DFT results

Crystal, Symmetry, System, Method, Result
InBiSe2, R3m, +1% uniaxial strain along [1-100], rVV10, "calculated direct gap E_g,dir 0.289 eV"
Zr4Sr3BaO12, P-42m, (001)-plane biaxial strain: +1%, r²SCAN, "calculated direct gap E_g,dir 4.088 eV"
Zn2PN3, Cmc21, -, DSH, "calculated direct gap E_g,dir 5.530 eV"
HgCN2, P21/c, -, DD-r2SCANH, "calculated direct gap E_g,dir 3.811 eV; 50th-percentile optical transition energy 8.502 eV"